Computed values

Ag2ZnSiO4 in Pc, monoclinic was studied in r2SCAN, where its ΔHf equals -1.6 eV atom⁻¹.

Experiment gives MgTe (wurtzite, P63mc) a formation enthalpy of -209.2 kJ/mol (298 K). Within r2SCAN, magnesium telluride (MgTe) in P42/mnm, tetragonal is found to have a ΔHf of -1.0 eV atom⁻¹.

Within r2SCAN+rVV10, ScGe2VSe6 in F222, orthorhombic is found to have a ΔHf of -0.8 eV atom⁻¹.

KMn4Se8 in R-3m, rhombohedral was studied in r2SCAN, where its ΔHf equals -0.7 eV atom⁻¹.

Within HSE06, CsZr2N3 in I4/mmm, tetragonal is found to have a ΔHf of -1.3 eV atom⁻¹.

AcSc15Te16 in P-3m1, trigonal was studied in r2SCAN, where its ΔHf equals -1.3 eV atom⁻¹.

Within r2SCAN, Ti3Ta18Nb3Hg5Cd in Cm, monoclinic is found to have a ΔHf of 0.0 eV atom⁻¹.

WBS4 in P21, monoclinic was studied in HSE06+D3, where its ΔHf equals -0.6 eV atom⁻¹.